Computed values

DFT-r2SCAN predicts that neutral titanium on the gallium site (next to 1 Hf and 8 Ti) in ordered Hf0.5Ti1.5Ga in Pmc21, no. 26 (simulation box of 24 atoms) has a density of states within about 0.4 eV of the Fermi level of 1.076 states/eV per atom.
DFT-PBEsol gives yttrium on a lattice site in bcc Ta (on 1 of 32 sublattice sites) a density of states within about 0.4 eV of the Fermi level of 1.293 states/eV per atom.
HISS gives neutral interstitial nickel in In3NiPt2La3 in P31m, no. 157 (simulation box of 27 atoms) (remark: doubtful: the average over energy may be far from the value at the Fermi level itself, and can even change the other way) a density of states within about 0.4 eV of the Fermi level of 0.488 states/eV per atom.
vdW-DF2 gives a neutral Cu vacancy (site 3 of 5) in Ti6RuCu5 in P4mm (48-atom cell) a density of states within about 0.4 eV of the Fermi level of 0.748 states/eV per atom.
rev-vdW-DF2 gives In2Ag3AuNi6 in P3m1, no. 156 a density of states within about 0.4 eV of the Fermi level of 1.106 states/eV per atom.
DFT-r2SCAN predicts that Rh substituting for Co (site 2 of 3) in Y2FeCo3Si4 in P-4m2 (1 in 12) has a density of states within about 0.4 eV of the Fermi level of 0.493 states/eV per atom.
optPBE-vdW gives aluminum replacing silicon (site 1 of 4) in Si2CGe in Pmc21, no. 26 (on 1 of 16 sublattice sites) a density of states within about 0.4 eV of the Fermi level of 0.112 states/eV per atom.
rev-vdW-DF2 gives Cd substituting for Zn in Sc4AuZnGa2 in R-3m (1 in 4) a density of states within about 0.4 eV of the Fermi level of 0.751 states/eV per atom.
DFT-PBEsol predicts that Al2Fe in P4/mmm, no. 123 has a density of states within about 0.4 eV of the Fermi level of 0.606 states/eV per atom, a spin polarisation near the Fermi level of -35.63 % and a largest spin moment on one atom of 0.866 μB.
BEEF-vdW gives PbCu6Pt2Sr4As7 in C2, no. 5 (two dopants in close proximity) a density of states within about 0.4 eV of the Fermi level of 0.387 states/eV per atom.
LAK gives a neutral Ti vacancy (next to 6 C) in Ti4C3N in Pm-3m (32-atom cell) a density of states within about 0.4 eV of the Fermi level of 0.245 states/eV per atom.
DFT-r2SCAN predicts that Ti6Si3N2 in C2/m, no. 12 has a density of states within about 0.4 eV of the Fermi level of 0.579 states/eV per atom.
DFT-HSE06 gives chlorine replacing tellurium in Sc10Sb3Te3 in P-62m, no. 189 (on 1 of 6 sublattice sites) a density of states within about 0.4 eV of the Fermi level of 0.614 states/eV per atom.
DFT-PBEsol predicts that copper replacing vanadium in CsCl-type RuV (doped with 12.5% copper) has a density of states within about 0.4 eV of the Fermi level of 1.137 states/eV per atom.
DFT-HSE06 gives a neutral K vacancy (site 1 of 2) in K3ZrTa2O9 in P-3m1 (45-atom cell) a density of states within about 0.4 eV of the Fermi level of 0.377 states/eV per atom.
DFT-HSE06 predicts that silicon replacing tin in SnRh5YP2 in P4/mmm, no. 123 (on 1 of 4 sublattice sites) has a density of states within about 0.4 eV of the Fermi level of 0.251 states/eV per atom.
vdW-DF3-opt2 gives zinc replacing silicon in PtY2Si3 in P6/mmm, no. 191 (on 1 of 12 sublattice sites) a density of states within about 0.4 eV of the Fermi level of 0.385 states/eV per atom.
DFT (LDA) gives Pd8MgCa3 in R3m, no. 160 a density of states within about 0.4 eV of the Fermi level of 0.608 states/eV per atom.
r2SCAN+D3(BJ) gives a neutral Ag-on-In antisite (site 2 of 2) in Ti12AgIn3 in P4/mmm (32-atom cell) a density of states within about 0.4 eV of the Fermi level of 1.250 states/eV per atom.
MGGAC predicts that AlAgAuY in F-43m, no. 216 has a density of states within about 0.4 eV of the Fermi level of 0.345 states/eV per atom.
DFT-r2SCAN gives neutral barium on the copper site in CuBa2O2F2 in I4/mmm, no. 139 (simulation box of 35 atoms) a density of states within about 0.4 eV of the Fermi level of 0.086 states/eV per atom.
HISS predicts that ordered Zr0.4Ti0.6C in R-3m, no. 166 has a density of states within about 0.4 eV of the Fermi level of 0.090 states/eV per atom.
DFT-r2SCAN predicts that vanadium replacing niobium in Ru2NbTi in P4/mmm, no. 123 (on 1 of 8 sublattice sites) (remark: doubtful: the cells may differ in a second way, such as a distortion that only some of them made, so their differences needn't come from the stated change) has a density of states within about 0.4 eV of the Fermi level of 0.738 states/eV per atom.
DFT-r2SCAN gives palladium replacing tin in A15 SnV3 (on 1 of 8 sublattice sites) a density of states within about 0.4 eV of the Fermi level of 1.204 states/eV per atom.